Computed values

crystal  system  method  remark  molecular adsorption energy (negative if bound) [eV]
clean Cu(111) surface  tris(tert-butoxy)(hydroxy)silane adsorbed, 1.48 nm² cell  r2SCAN+rVV10  -  -1.31
bare (100) face of TiN  H2 adsorbed on a full inhibitor layer of pyrrole (bound by pyrrole → C4H4N* + ½ H2; 3.9 per nm²), 1.78 nm² cell  RPBE//r2SCAN+rVV10  r2SCAN+rVV10 missed its lab check on layers' densities and losses; includes a rearrangement of the surface  0.23
amorphous SiO2 with 4.1 OH per nm²  TiI4 adsorbed on a full inhibitor layer of (dimethylamino)trimethylsilane (bound by SiMe3(NMe2) + H* → SiC3H9* + C2H7N; 2.8 per nm²), less one molecule per cell,, 1.45 nm² cell  r2SCAN+rVV10  not checked against measurements; one patch of a glass that a learned potential made; the slab has a lower form  -0.56
clean W(110) surface  (diisopropylamino)silane adsorbed on a full inhibitor layer of butanethiol (bound by BuSH → C4H9S* + ½ H2; 6.1 per nm²), 1.48 nm² cell  optB88-vdW//r2SCAN+rVV10  not checked against measurements  -0.53
clean Ru(0001) surface  tris(acetylacetonato)iridium adsorbed on a full inhibitor layer of (dimethylamino)trimethylsilane (bound by SiMe3(NMe2) → SiC5H14N* + ½ H2; 1.9 per nm²), less one molecule per cell,, 1.57 nm² cell  optB88-vdW//r2SCAN+rVV10  not checked against measurements  -1.04
amorphous HfO2 with 6.7 OH per 100 Å² of surface  tetraisopropoxohafnium adsorbed on a full inhibitor layer of bis(dimethylamino)dimethylsilane (bound by SiMe2(NMe2)2 + H* → SiC4H12N* + C2H7N; 1.7 per nm²), 1.19 nm² cell  HSE06-D3(BJ)//r2SCAN+rVV10  not checked against measurements; crowded by its periodic images; one patch of a glass that a learned potential made  -1.15